Computed values

At the PET-MAD-S 1.6 (machine-learned potential) level, ordered In0.8Ga0.2N [R3m] shows a bulk modulus B of 145 GPa.

According to SevenNet-0 (machine-learned potential), InBa2PO6 [Fm-3m] has a bulk modulus B of 135 GPa.

According to PBEsol, Mg2SiGeP4 [I-4] has a bulk modulus B of 72 GPa.

At the GFN1-xTB (tight binding) level, YPd7 [Fm-3m] shows a bulk modulus B of 126 GPa.